First-principles data

optB88-vdW run on HfTiSe4 (space group P2/m), at 1 GPa finished: calculated electronic band gap = 0.00 eV
HSE06+D3(BJ) run on AuGaTe2 (gold gallium telluride) (space group P1, #1), +1% (001) biaxial strain, out-of-plane dimension fixed finished: calculated electronic band gap = 0.96 eV
r2SCAN run on YNaAs2O7 (space group C2, #5), +2% [100] uniaxial strain finished: calculated electronic band gap = 4.47 eV
LDA (VWN) run on ordered Mg0.8Zn0.2O (space group I4/m, #87) finished: calculated electronic band gap = 3.36 eV
N12 run on Ga2SSe2 (space group I41md, #109) finished: calculated electronic band gap = 1.90 eV
AM05 run on La3YLu2Sb3Bi3 (space group Cm, #8) finished: calculated electronic band gap = 0.00 eV
HSE06 run on AlHf4N2Te (space group P-6m2, #187) finished: calculated electronic band gap = 0.00 eV
DD-r2SCANH run on SrMgBiH (space group P4/nmm) finished: calculated electronic band gap = 1.28 eV
r2SCAN+rVV10 run on LiTlGeF6 (space group P312) finished: calculated electronic band gap = 5.29 eV
HSE06 run on B1 YN, shear strain of +3.6% between the [001] and [110] directions finished: calculated electronic band gap = 0.99 eV; vs experiment: unstrained YN (Fm-3m): band gap = 1.5 eV
HSE06 run on Ca4N2ClI (space group P-6m2), at 4 GPa finished: calculated electronic band gap = 3.34 eV
HSE06 run on BeCdHg3S5 (beryllium cadmium mercury sulfide) (space group R3m, #160) finished: calculated electronic band gap = 1.11 eV